Calculated properties

formula, symmetry, functional, energy of formation [eV per atom], measured
calcium indium antimonide Ca3InSb3, #8, BEEF-vdW, -0.8, -
PrPtSb, F-43m, r2SCAN meta-GGA, -1.3, -
CaInCl3, R-3, r2SCAN+rVV10, -2.0, -
pyrochlore Y2Ge2O7, -, r2SCAN meta-GGA, -2.9, -
ordered K0.5Na0.5SbS2, #5, r2SCAN+rVV10, -0.8, -
W2O3N2, Pmmn, r2SCAN meta-GGA, -1.4, -
NiSbTe, #156, r2SCAN+rVV10, -0.2, -
cesium scandium chloride Cs3Sc2Cl9, #167, r2SCAN+rVV10, -2.5, -
C15 ZrZn2, Fd-3m, r2SCAN meta-GGA, -0.4, formation enthalpy -148 kJ/mol (298 K)
barium tantalum copper arsenide Ba3TaCuAs4, #62, HSE06 hybrid DFT, -1.0, -
CaMgAsI, #156, HSE06+D3, -1.3, -
Cs8Zr4SbF21, #1, r2SCAN meta-GGA, -3.4, -
AsTeBr, #12, r2SCAN+rVV10, -0.2, -
yttrium zirconium oxide Y2Zr3O9, #2, r2SCAN meta-GGA, -3.8, -
rubidium zinc vanadium oxide RbZnVO4, #14, r2SCAN meta-GGA, -2.3, -
MoO3·2H2O, #12, r2SCAN+rVV10, -1.5, MoO3(H2O)2 (P21/c): formation enthalpy -1360 kJ/mol
ZnAu2SiSe4, #82, r2SCAN+rVV10, -0.3, -
Pt4Sn3As2Se3, R3, r2SCAN meta-GGA, -0.6, -
lanthanum bismuth telluride LaBiTe2, #123, r2SCAN+rVV10, -0.9, -
Sr-Tl compound Sr3Tl5, #63, r2SCAN meta-GGA, -0.4, -
BiClF2, #164, r2SCAN meta-GGA, -2.1, -
indium molybdenum sulfide InMo6S8, #148, r2SCAN+rVV10, -0.8, -
BaBeS2, I-4m2, r2SCAN+rVV10, -1.6, -
SrPtC3, P6/mmm, r2SCAN meta-GGA, -0.4, -